CaTi2O5 in Cmcm; r2SCAN; ΔE(VB1–VB2): 0.37 eV
MgTi2Si4O12 in P1; HSE06; maximum absolute local magnetic moment on Ti (atomic-sphere integration): 0.71 Bohr magnetons